Computed values

r2SCAN meta-GGA gives trigonal Mg3Hg2ZnTe6 (P3m1, trigonal) a unit cell dimension a of 4.557 angstrom, a lattice parameter c of 22.34 angstrom, a calculated density of 5.394 g/cm^3 and an average nearest-neighbor distance of 2.773 angstrom. HSE06 hybrid DFT gives rhombohedral La2B (R-3m, rhombohedral) a volume per atom of 31.6 Å3/atom. DFT (PBEsol) gives tetragonal Rb2Mg2PSb (P4mm, tetragonal) a calculated electronic band gap of 1.06 eV. r2SCAN meta-GGA predicts that MgCd2Hg2Se5 (I-4m2) has a conduction-band effective mass of 0.07 m0. DFT (PBEsol) gives monoclinic Cs2PbZn2S4 (C2/m, monoclinic) (remark: without LO-TO splitting) a top zone-centre optical mode of 314 cm^-1. PET-OMAD-S (machine-learned potential) predicts that trigonal Cd4Hg2STe5 (P3m1, trigonal) has a frequency of the lowest Γ-point optical mode (negative values denote imaginary frequencies) of 14.17 cm^-1. HSE06 hybrid DFT gives Zr2N2O (C2/m) a volume per atom of 14.6 Å3/atom. MACE-MPA-0 (machine-learned potential) gives trigonal K2AgIrCl6 (P-3m1, trigonal) (-0.5% uniaxial strain along [1-100]) a frequency of the lowest Γ-point optical mode (negative values denote imaginary frequencies) of -29.10 cm^-1. HSEsol predicts that LiAgAl2Se4 (I-4) (remark: doubtful) has a hole effective mass (harmonic mean over directions) of 1.341 m0. DFT (PBEsol) predicts that trigonal K3YNb2O8 (P-3m1, trigonal) has a calculated electronic band gap of 4.34 eV. HSE06 hybrid DFT gives trigonal Pd2Mg3 (P-3m1, trigonal) an electronic DOS in a window of about ±0.2 eV centered on the Fermi energy of 0.321 states/eV per atom. r2SCAN meta-GGA gives CoB (Cmcm) (+2.25% shear strain between [010] and [100]) a calculated electronic band gap of 0.00 eV. Measurements on unstrained CoB (Pnma) find a band gap of 0 eV (a metal, no gap).